DFT results

| Crystal | Symmetry | Case | Functional | Result |
|---|---|---|---|---|
| WAl4 | I4/m, tetragonal | - | HSE12s | calculated E_gap 0.00 eV |
| CaCrBr6 | R-3, rhombohedral | - | HSE12s | net magnetic moment μ 0.25 μB/atom |
| Cr3GaHfSe8 | R3m, rhombohedral | spins up-up-down | DFT-PBEsol | highest spin moment of any atom 2.768 μ_B; total energy with respect to the solution started from parallel spins 23.56 meV per Cr atom |
| CaBi2SiO6 | R3, rhombohedral | - | SevenNet-l3i5 (machine-learned potential) | lowest Γ-point phonon frequency excluding acoustic modes (imaginary reported as negative) 78.49 cm^-1 |
| Nb3Cr8Zn | P3m1, trigonal | - | PBEsol+DMFT | largest lasting magnetic moment of any d shell in the paramagnetic regime 0.226 μ_B; maximum short-time (τ = 0) d-shell moment 1.994 μ_B; mass enhancement m*/m 1.248 |
| HRhS2 | Pmn21 | - | sX-LDA | calculated smallest direct gap 1.554 eV |
| tetraphosphorus nonasulfide | P2_1/c, monoclinic | -1% uniaxial strain along [100] | r²SCAN+D4 | calculated E_gap 2.83 eV |
| Co3Si | Pm-3m | - | SCAN | formation enthalpy -0.23 eV/atom |
| GaBiO4 | Cmmm, orthorhombic | - | MACE-MPA-0 (machine-learned potential) | bulk modulus B_0 150 GPa |
| WCoGe | Pnma, orthorhombic | - | LAK | mean density of states in a window of roughly ±0.4 eV centred on E_F 0.617 states/eV per atom |
| Hf4Pt3Pd | Pm, monoclinic | - | DFT-PBEsol | Debye temperature derived from elastic moduli 239.9 K |
| ZrNb2CrC4 | R3m, rhombohedral | - | PBEsol+DMFT | largest lasting magnetic moment of any d shell in the paramagnetic regime 1.606 μ_B; maximum short-time (τ = 0) d-shell moment 2.393 μ_B |